trigonal Hf1 S2 Ta1 Te2 (P3m1), neutral vacancy on the S sublattice (V_S) (next to 3 Ta), 24-atom supercell, elemental reference states | rVV10 | defect formation enthalpy ΔH$_{f}$ 3.04 eV